α-gallium oxide (R3̄c), zinc substitutional on gallium, charge state +1, 2 unpaired electrons
functional: r2SCAN meta-GGA
Zn displacement from the ideal lattice site: 0.03 Å

bixbyite indium oxide, zinc substitutional on indium, C2-symmetric In site, charge +3, 2 unpaired electrons
functional: r2SCAN meta-GGA
Zn displacement from the ideal lattice site: 0.48 Å